Computed values

formula  system  method  remark  result
Br-terminated Ge(100)-(2×1) (one Br per dimer atom)  etch step (*Ge)2(*GeBr)GeBr + MeOH(g) → (*Ge)2(*GeBr)Ge(OCH3) + HBr(g) (MeOH replacing Br), 1.28 nm² slab model  transition-state theory on rev-vdW-DF2//r2SCAN+rVV10  r2SCAN+rVV10 missed its lab check on barriers; the saddle may be that of another motion  decadic logarithm of the barrier-crossing frequency per vacant site in s⁻¹ from the gas at 1 Torr and 25 °C -11.3; decadic logarithm of the barrier-crossing frequency per vacant site in s⁻¹ from the gas at 1 Torr and 250 °C -6.1; decadic logarithm of the barrier-crossing frequency per vacant site in s⁻¹ from the gas at 1 Torr and 600 °C -3.2; common logarithm of the rate coefficient in s⁻¹ for crossing the barrier from the adsorbed state at 25 °C -4.8; common logarithm of the rate coefficient in s⁻¹ for crossing the barrier from the adsorbed state at 250 °C 1.5
β-Si3N4(10-10) with surface group densities of 4.5 nm⁻² for NH2 and 4.5 nm⁻² for NH  etch step (*N)3Si(NH2) + HCl(g) → (*N)2SiCl(NH2) + *NH (HCl breaking the Si-N back bond), 1.32 nm² slab model  transition-state theory on r2SCAN+rVV10  this method missed its lab check on barriers; a higher saddle may lie on the way; the saddle covers only a later part of the step  decadic logarithm of the barrier-crossing frequency per vacant site in s⁻¹ from the gas at 1 Torr and 600 °C -2.9
otherwise H-passivated Ge(001)-2×1 surface  reaction SiH2Cl2(g) → SiH2Cl* + Cl* (dissociative adsorption; SiH2Cl goes to the P atom and Cl to the Ge atom) at the two atoms of one dimer (bare Ge and bare P), lateral cell area of 2.56 nm²  transition-state theory on r2SCAN+rVV10  this method missed its lab check on barriers  log10 of the number of barrier crossings per second per free site from the gas at 1 Torr, 300 °C 0.2; log10 of the number of barrier crossings per second per free site from the gas at 1 Torr, 400 °C 0.4; log10 of the number of barrier crossings per second per free site from the gas at 1 Torr, 500 °C 0.5; log10 of the rate coefficient in s⁻¹ for crossing the barrier out of the adsorbed state at 300 °C 8.2; log10 of the rate coefficient in s⁻¹ for crossing the barrier out of the adsorbed state at 400 °C 8.8; log10 of the rate coefficient in s⁻¹ for crossing the barrier out of the adsorbed state at 500 °C 9.2
bare Au(111)  reaction CoCp(CO)2 → Co(C5H5)(CO)* + CO* (dissociative adsorption), 1.16 nm² cell  transition-state theory on rev-vdW-DF2//r2SCAN+rVV10  r2SCAN+rVV10 missed its lab check on barriers  log10 of the number of barrier crossings per second per free site from the gas at 1 Torr, 100 °C 0.2; log10 of the number of barrier crossings per second per free site from the gas at 1 Torr, 200 °C 0.3; log10 of the number of barrier crossings per second per free site from the gas at 1 Torr, 300 °C 0.4; log10 of the number of barrier crossings per second per free site from the gas at 1 Torr, 400 °C 0.4; log10 of the rate coefficient in s⁻¹ for crossing the barrier out of the adsorbed state at 100 °C 3.0; log10 of the rate coefficient in s⁻¹ for crossing the barrier out of the adsorbed state at 200 °C 5.2
amorphous SiO2 with 4.1 OH per nm²  reaction (O)2ZrCl2* + H2O → (O)2ZrCl(OH)* + HCl (co-reactant's ligand exchange; following O-H* + ZrCl4 → O-ZrCl3* + HCl and then O-H* + O-ZrCl3* → (O)2ZrCl2* + HCl; the grafted Zr is bonded to two O and one OH of the surface), 1.45 nm² cell  transition-state theory on RPBE//r2SCAN+rVV10  r2SCAN+rVV10 missed its lab check on barriers; one patch of a glass that a learned potential made; the products lie above the transition state  log10 of the number of barrier crossings per second per free site from the gas at 1 Torr and 200 °C -0.3; log10 of the number of barrier crossings per second per free site from the gas at 1 Torr and 300 °C 0.0; log10 of the number of barrier crossings per second per free site from the gas at 1 Torr and 400 °C 0.2; common logarithm of the rate coefficient in s⁻¹ for reaction from the adsorbed state at T = 100 °C -1.7; common logarithm of the rate coefficient in s⁻¹ for reaction from the adsorbed state at T = 200 °C 1.1; common logarithm of the rate coefficient in s⁻¹ for reaction from the adsorbed state at T = 300 °C 3.0
Si0.5Ge0.5(100)-(2×1) with its dimer atoms each bearing one Cl  etch step H(g) → H (on the site's own Ge), with the surface's Ge-Si and Ge-Cl parted, and Si-Cl formed (the first reaction of H• near the Ge-Si back bond of (*Si)GeCl3; once the site has reacted with 2 Cl2), bonded neighbors of one Ge in the initial state: Cl (2.17 Å), Cl (2.17 Å), Cl (2.17 Å), Si (2.52 Å), lateral cell area 1.22 nm²  transition-state theory on HSE06-D3(BJ)//r2SCAN+rVV10 with a ωB97M-V cluster correction  r2SCAN+rVV10 missed its lab check on barriers; another bond may react more easily; includes the strain of a crowded layer; one random arrangement of the alloy; semilocal DFT tends to lower or remove radicals' barriers; the path was followed in a higher electronic state  common logarithm of the reaction frequency per free site in s⁻¹ at 25 °C, gas supplied at 1 Torr -3.3; common logarithm of the reaction frequency per free site in s⁻¹ at 250 °C, gas supplied at 1 Torr 0.3; common logarithm of the reaction frequency per free site in s⁻¹ at 600 °C, gas supplied at 1 Torr 2.2
otherwise clean GaP(110) surface  reaction PH3(g) + Cl* → PH2* + HCl(g) (exchange with a surface group; the molecule's H atom bonds to the surface group's Cl atom, and the rest of the molecule stays on the surface) at a surface Ga atom, H on an adjacent P atom, 1.25 nm² surface cell  transition-state theory on HSE06-D3(BJ)//r2SCAN+rVV10  not checked against measurements; the barrier may be largely the molecule's release from another site; the products lie above the transition state; the saddle may be that of another motion  log10 of the number of barrier crossings per second per free site from the gas at 1 Torr and 400 °C -1.4; log10 of the number of barrier crossings per second per free site from the gas at 1 Torr and 550 °C -0.6; log10 of the number of barrier crossings per second per free site from the gas at 1 Torr and 700 °C -0.1; common logarithm of the rate coefficient in s⁻¹ for reaction from the adsorbed state at T = 400 °C 0.2; common logarithm of the rate coefficient in s⁻¹ for reaction from the adsorbed state at T = 550 °C 2.6; common logarithm of the rate coefficient in s⁻¹ for reaction from the adsorbed state at T = 700 °C 4.2
pristine α-MoO3(010)  etch step F2(g) → F (near the surface, with no covalent bond to it) + F (on 1 Mo) (F2 breaking its F-F bond), A = 1.29 nm² per surface cell  transition-state theory on HSE06-D3(BJ)//r2SCAN+rVV10  not checked against measurements; the slab may be too thin  common logarithm of the reaction frequency per free site in s⁻¹ at 25 °C, gas supplied at 1 Torr -20.2; common logarithm of the reaction frequency per free site in s⁻¹ at 250 °C, gas supplied at 1 Torr -10.5; common logarithm of the reaction frequency per free site in s⁻¹ at 600 °C, gas supplied at 1 Torr -5.1
bare (110) surface of GaAs  etch step CH3Cl(g) → CH3 (on 1 As) + Cl (on 1 Ga) (CH3Cl breaking its C-Cl bond), 1.35 nm² slab model  transition-state theory on r2SCAN+rVV10  not checked against measurements  decadic logarithm of the barrier-crossing frequency per vacant site in s⁻¹ from the gas at 1 Torr and 25 °C 0.0; decadic logarithm of the barrier-crossing frequency per vacant site in s⁻¹ from the gas at 1 Torr and 250 °C 0.8; decadic logarithm of the barrier-crossing frequency per vacant site in s⁻¹ from the gas at 1 Torr and 600 °C 1.5; common logarithm of the rate coefficient in s⁻¹ for crossing the barrier from the adsorbed state at 25 °C 1.6; common logarithm of the rate coefficient in s⁻¹ for crossing the barrier from the adsorbed state at 250 °C 5.8; common logarithm of the rate coefficient in s⁻¹ for crossing the barrier from the adsorbed state at 600 °C 8.1
hydroxylated monoclinic-phase HfO2 (-111), OH site density 2.3 per nm² terminal plus 2.3 per nm² bridging  reaction Fe(CO)5 → Fe(CO)4* + CO (neutral ligand's displacement), lateral cell area of 1.31 nm²  transition-state theory on ωB97M-V//r2SCAN+rVV10  not checked against measurements; its electronic state is in doubt  log10 of the number of barrier crossings per second per free site from the gas at 1 Torr, 100 °C -8.1; log10 of the number of barrier crossings per second per free site from the gas at 1 Torr, 200 °C -6.4; log10 of the number of barrier crossings per second per free site from the gas at 1 Torr, 300 °C -5.2; log10 of the number of barrier crossings per second per free site from the gas at 1 Torr, 400 °C -4.3; log10 of the rate coefficient in s⁻¹ for crossing the barrier out of the adsorbed state at 100 °C -7.1; log10 of the rate coefficient in s⁻¹ for crossing the barrier out of the adsorbed state at 200 °C -2.9
pristine anatase TiO2(101)  etch step F2(g) → F (on 1 O) + F (on 1 Ti) (F2 breaking its F-F bond), 1.16 nm² slab model  transition-state theory on rev-vdW-DF2//r2SCAN+rVV10  not checked against measurements  decadic logarithm of the barrier-crossing frequency per vacant site in s⁻¹ from the gas at 1 Torr and 250 °C 4.7; decadic logarithm of the barrier-crossing frequency per vacant site in s⁻¹ from the gas at 1 Torr and 600 °C 4.1
adsorbate-free zinc-blende ZnS(110) surface  etch step CH2F2(g) → CH2F (on 1 S) + F (on 1 Zn) (CH2F2 breaking its C-F bond), A = 1.22 nm² per surface cell  transition-state theory on r2SCAN+rVV10  not checked against measurements  common logarithm of the reaction frequency per free site in s⁻¹ at 25 °C, gas supplied at 1 Torr -13.6; common logarithm of the reaction frequency per free site in s⁻¹ at 250 °C, gas supplied at 1 Torr -7.0; common logarithm of the reaction frequency per free site in s⁻¹ at 600 °C, gas supplied at 1 Torr -3.3; log10 of the unimolecular rate constant in s⁻¹ at 25 °C, adsorbed state to transition state -9.4; log10 of the unimolecular rate constant in s⁻¹ at 250 °C, adsorbed state to transition state -0.3; log10 of the unimolecular rate constant in s⁻¹ at 600 °C, adsorbed state to transition state 4.6